Calculated properties

Within GGA-PBEsol, orthorhombic Al4PBi2Sb (space group Pmm2) is found to have a density ρ of 5.035 g cm⁻³, an average nearest-neighbor distance of 2.603 Å, a unit-cell parameter a of 4.297 Å, a b-axis lattice constant of 4.297 Å, a c-axis lattice parameter of 12.12 Å and a mean distance between the bismuth site and the 4 closest atoms of 2.705 Å.
TiHfO4 (space group Cmmm) (+1.6% biaxial strain in the (001) plane) was studied in GGA-PBE, where its calculated direct band gap equals 2.250 eV.
monoclinic Ga2InAl5Sb2As6 (space group Pm) (-2% [010] uniaxial strain) was studied in GGA-PBEsol, where its V/N equals 25 A^3/atom.
Within GGA-PBEsol, orthorhombic Si3C (space group Pmn21) is found to have a unit-cell parameter a of 3.362 Å, a b-axis lattice constant of 5.777 Å, a c-axis lattice parameter of 6.051 Å, a density ρ of 2.720 g cm⁻³ and an average nearest-neighbor distance of 1.925 Å.
trigonal ordered Mg0.5Hg0.5Se (space group P3m1) (-1.5% [1-100] uniaxial strain) was studied in GW (G0W0@PBE), where its calculated direct band gap equals 0.790 eV.
trigonal Al4TeSeS2 (space group P3m1) was studied in PBE+D3(BJ), where its heat of formation equals -0.6 eV/atom.
Within r²SCAN, rock-salt CsBr is found to have a bulk modulus of 12 GPa. Measurements on CsBr (CsCl type, Pm-3m) find a bulk modulus of 15.5 GPa (mean cation polyhedral modulus, equals crystal's by symmetry).
Within r²SCAN, tetragonal BiLa2F2Cl (space group P4mm) is found to have a lowest q = 0 optical phonon frequency ν_opt (minus sign if imaginary) of 53.34 cm⁻¹.
Within GGA-PBEsol, cubic perovskite NbSrO3 (space group Pm-3m) (+0.8% [111] uniaxial strain) (remark: doubtful) is found to have a density of states N(E) averaged over approximately EF ± 0.2 eV of 0.237 states/eV per atom.
tetragonal TiSnPb2O6 (space group P4/mmm) was studied in GGA-PBEsol, where its density ρ equals 8.774 g cm⁻³, its average nearest-neighbor distance equals 2.131 Å, its unit-cell parameter a equals 4.010 Å, its c-axis lattice parameter equals 7.967 Å and its mean distance between the lead site and the 12 closest atoms equals 2.830 Å.
tetragonal SnTi2Pb3O9 (space group P4mm) was studied in GGA-PBE (remark: doubtful: it includes the strain energy of another functional's geometry), where its heat of formation equals -1.9 eV/atom.
orthorhombic ZnHg2CdTe4 (space group Pmm2) (-2.4% [001] uniaxial strain) was studied in Stillinger-Weber (force field), where its E_strain equals 2.095 meV per atom and its axial stress under uniaxial loading (tensile positive) equals -0.851 GPa.
orthorhombic AlMo2N3 (space group Immm) (under 8 GPa) was studied in GGA-PBEsol, where its calculated energy band gap equals 0.0 eV.
Sr3HfPb2O9 (space group Cmmm) was studied in r²SCAN, where its density ρ equals 7.510 g cm⁻³, its average nearest-neighbor distance equals 2.215 Å, its unit-cell parameter a equals 5.919 Å, its b-axis lattice constant equals 17.86 Å, its c-axis lattice parameter equals 4.181 Å and its mean distance between the lead site and the 6 closest atoms equals 2.123 Å.
Within GGA-PBEsol, monoclinic Ni3PdSi4 (space group Pm) (+2.4% [001] uniaxial strain) is found to have a density of states N(E) averaged over approximately EF ± 0.2 eV of 0.311 states/eV per atom, an E_strain of 2.632 meV per atom and an axial stress under uniaxial loading (tensile positive) of 3.193 GPa.
Within HSE06@PBE, monoclinic BiNa2SbO4 (space group C2) (C2-ordered, unlike-pair fraction 67%) is found to have a calculated energy band gap of 2.2 eV.